a freestanding HfO₂ thin film with (111) surfaces and 5 cation layers derived from the cubic P-43m structure (at +3% biaxial strain, bare, held to its symmetry) was studied in r²SCAN+rVV10 (remark: not checked against measurements; keeps its phase only while its symmetry is held), where its mean cation Bader charge in cation layer 1 (counted from the polarization's positive face) equals 2.66 e, its mean cation Bader charge in cation layer 2 (counted from the polarization's positive face) equals 2.68 e, its mean cation Bader charge in cation layer 3 (counted from the polarization's positive face) equals 2.68 e, its mean cation Bader charge in cation layer 4 (counted from the polarization's positive face) equals 2.68 e and its mean cation Bader charge in cation layer 5 (counted from the polarization's positive face) equals 2.66 e.
Within r²SCAN+rVV10, a free-standing (001) slab of tetragonal (P42/nmc) ZrO₂ with 6 cation layers (indexed on a 3.6 × 3.6 × 5.2 Å cell, with 1 × (O replaced by NH) on each face per 26 Å² cell) (remark: not checked against measurements) is found to have a mean cation Bader charge in cation layer 1 (counted from the surface, mean of both faces) of 2.56 e, a mean cation Bader charge in cation layer 2 (counted from the surface, mean of both faces) of 2.67 e and a mean cation Bader charge in cation layer 3 (counted from the surface, mean of both faces) of 2.68 e.